[r²SCAN+rVV10] Pt (100) on a HfSiO4 (110) substrate: shortest interfacial contact distance = 2.09 Å, interface dipole = 0.697 eV
[r²SCAN+rVV10] ZrSi2 (021) on a Bi2Se3O10 (100) substrate: shortest interfacial contact distance = 1.62 Å, interface dipole = -0.688 eV
[r²SCAN+rVV10] WN (0001) on a rhombohedral GeTe (11-20) substrate: shortest interfacial contact distance = 2.49 Å, interface dipole = 0.556 eV
[r²SCAN+rVV10] hexagonal C (0001) on a BaO2 (110) substrate: shortest interfacial contact distance = 3.27 Å, interface dipole = 0.936 eV
[r²SCAN+rVV10] Au (111) on an AgScO2 (0001) substrate, coincidence cell 2: shortest interfacial contact distance = 2.73 Å, interface dipole = 1.51 eV
[r²SCAN+rVV10] Fm-3m Au(111) on P63/mmc MoTe2(0001): shortest interfacial contact distance = 2.81 Å, interface dipole = 0.843 eV
[r²SCAN+rVV10] P-3m1 PtSe2(0001) on P42/nmc ZrO2(101): shortest interfacial contact distance = 3.00 Å, interface dipole = -0.451 eV
[r²SCAN+rVV10] Fd-3m C(110) on F-43m TmNiSb(110): shortest interfacial contact distance = 2.08 Å